Calculated properties

At the HISS level, the (110) surface of RbAgC2 [P4/mmm] (12.6 Å film) (remark: doubtful: it includes the strain energy of another functional's geometry) shows a surface energy of 0.14 J m-2.
According to r2SCAN+SOC, the (100) HfPt$_{7}$ surface [I4/mmm] (5.9 Å thick film) (remark: doubtful: it includes the strain energy of another functional's geometry) has a surface energy of 2.24 J m-2.
According to r2SCAN meta-GGA, the (11-20) surface of Sc2CS [P63/mmc] (8.5 Å film) has a surface energy of 1.83 J m-2.
At the r2SCAN meta-GGA level, the (11-20) surface of Co4NiCu2 [R3m] (3.7 Å film) shows a surface energy of 2.32 J m-2.
According to N12, the (10-10) Sc$_{4}$IrCu$_{2}$Zn surface [R-3m] (4.0 Å thick film) (remark: doubtful: it includes the strain energy of another functional's geometry) has a surface energy of 1.64 J m-2.
At the PET-OMAD-S (machine-learned potential) level, the (100) TaGa$_{2}$Al surface [I4/mmm] (11.4 Å thick film) shows a surface energy of 1.65 J m-2.
According to r2SCAN+SOC, the (100) La$_{2}$AgCu surface [Pmn2$_{1}$] (4.7 Å thick film) (remark: doubtful: it includes the strain energy of another functional's geometry) has a surface energy of 0.92 J m-2.
At the N12 level, the (001) surface of Ni8Sn2Sb [Immm] (16.4 Å film) (remark: doubtful: it includes the strain energy of another functional's geometry) shows a surface energy of 1.92 J m-2.
At the HISS level, the (0001) surface of iridium (Ir) [P6$_{3}$/mmc] (11.1 Å thick film) (remark: doubtful: it includes the strain energy of another functional's geometry) shows a surface energy of 3.12 J m-2.
At the HSE06 hybrid DFT level, the (010) α-HGaO$_{2}$ surface [Pnma] (7.4 Å thick film) shows a surface energy of 1.30 J m-2.
At the SevenNet-0 (machine-learned potential) level, the (100) surface of Pd8Cu2In [C2/m] (13.2 Å film) shows a surface energy of 1.54 J m-2.
According to LAK, the (010) surface of MgHg2Te3 [Imm2] (13.8 Å film) (remark: doubtful: it includes the strain energy of another functional's geometry) has a surface energy of 0.15 J m-2.
At the HSE06 hybrid DFT level, the (010) surface of BiAsS3 [Pnma] (3.8 Å film) (remark: doubtful: it includes the strain energy of another functional's geometry) shows a surface energy of -0.01 J m-2.
At the SG4 level, the (101) alpha-iron disilicide surface (4.8 Å thick film) (remark: doubtful: it includes the strain energy of another functional's geometry) shows a surface energy of 1.67 J m-2.
At the DFT-LDA level, the (11-20) surface of zinc fluorotitanate (ZnTiF$_{6}$) [R-3] (13.3 Å thick film) (remark: doubtful: it includes the strain energy of another functional's geometry) shows a surface energy of 0.84 J m-2.
At the DFT (PBEsol) level, the (11-20) HfPdNiAl surface [P-6m2] (6.2 Å thick film) shows a surface energy of 2.11 J m-2.
At the DFT (PBEsol) level, the (010) In$_{2}$TeMoO$_{8}$ surface [Cmmm] (3.5 Å thick film) shows a surface energy of 0.68 J m-2.
According to r2SCAN meta-GGA, the (010) Sc$_{3}$SbSe$_{2}$ surface [C2/c] (11.7 Å thick film) has a surface energy of 0.89 J m-2.
At the DFT (PBEsol) level, the (11-20) surface of Y3C [R-3m] (7.1 Å film) shows a surface energy of 1.20 J m-2.
According to DFT (PBEsol), the (010) surface of CuSnBiTe3 [P21/m] (4.2 Å film) has a surface energy of 0.25 J m-2.
According to HSE06 hybrid DFT, the (11-20) surface of SrMgZn2 [R-3m] (6.9 Å film) (remark: doubtful: it includes the strain energy of another functional's geometry) has a surface energy of 0.70 J m-2.
At the HSE06 hybrid DFT level, the (110) surface of wolframite-type MgMoO4 [P2/c] (3.6 Å film) shows a surface energy of 0.47 J m-2.
According to DFT (PBEsol), the (101) surface of Nb2PdSi2 [P4/mbm] (12.7 Å film) has a surface energy of 2.55 J m-2.
At the vdW-DF2 level, the (001) KZrF$_{5}$ surface [Immm] (9.1 Å thick film) (remark: doubtful: it includes the strain energy of another functional's geometry) shows a surface energy of 0.21 J m-2.
According to DFT (PBEsol), the (100) NbPd surface [C2/m] (18.1 Å thick film) has a surface energy of 2.02 J m-2.
At the HSE06 hybrid DFT level, the (101) surface of Ca2Rh [I4/mcm] (9.2 Å film) (remark: doubtful: it includes the strain energy of another functional's geometry) shows a surface energy of 0.70 J m-2.
At the r2SCAN meta-GGA level, the (010) surface of barium trisulfide (BaS$_{3}$) [Aea2] (8.6 Å thick film) shows a surface energy of 0.27 J m-2.
According to DFT (PBEsol), the (0001) Pt$_{7}$Pd$_{2}$ surface [P-31m] (20.3 Å thick film) has a surface energy of 1.76 J m-2.
At the DFT (PBEsol) level, the (101) Y$_{2}$ScRh$_{3}$ surface [P4/mmm] (9.4 Å thick film) shows a surface energy of 1.88 J m-2.
According to HISS, the (001) surface of LaAgZn2 [Pnma] (15.3 Å film) (remark: doubtful: it includes the strain energy of another functional's geometry) has a surface energy of 0.89 J m-2.
At the HSE06 hybrid DFT level, the (010) Cs$_{2}$Tl$_{3}$Cl$_{5}$ surface [C2/m] (6.8 Å thick film) shows a surface energy of 0.15 J m-2.
According to HSE06 hybrid DFT, the (100) Ta$_{8}$Zn surface [I4/mmm] (9.6 Å thick film) (remark: doubtful: it includes the strain energy of another functional's geometry) has a surface energy of 2.96 J m-2.